| compound | symmetry | functional | average atomic basin volume of palladium from Bader analysis [Å³] | average atomic basin volume of indium from Bader analysis [Å³] |
|---|---|---|---|---|
| Pd-In compound Pd13In9 | C2/m | r²SCAN | 17.8 | 16.8 |